DFT results

| Formula | Symmetry | Case | Theory | Formation energy E_f [eV] |
|---|---|---|---|---|
| Ga5N2P3 | Cm | neutral vacant gallium site (Va_Ga) (site 5 of 5), relative to the pure elements, supercell of 30 atoms | r2SCAN meta-GGA | 3.34 |